With our DFT code (PBEsol with a tuned U), we obtain for a hole carrier in the corundum phase of Ga2O3 with applied lattice strains of +0.7% and 0% a polaron self-trapping energy of 0.597 eV, an activation energy for hopping of 0.406 eV and a vertical trap depth of 2.27 eV.

With our DFT code (PBEsol with a tuned U), we obtain for a hole carrier in MgO with applied lattice strains of +1% and −1% a polaron self-trapping energy of 0.298 eV and an activation energy for hopping of 0.404 eV.

Calculations on a hole in rutile SnO2 at strains of +1% and −2% with HSE with exact exchange tuned to Koopmans' condition for each design yield a polaron self-trapping energy of 0.273 eV, an activation energy for hopping of 0.352 eV, a vertical trap depth of 1.70 eV and a residual energy E_res once the hole has left of 0.000 eV.

With VASP (tuned hybrid, single points), we obtain for a hole in zircon HfSiO4 at strains of 0% and −2% a polaron self-trapping energy of 0.429 eV, an activation energy for hopping of 0.288 eV and a vertical trap depth of 2.01 eV.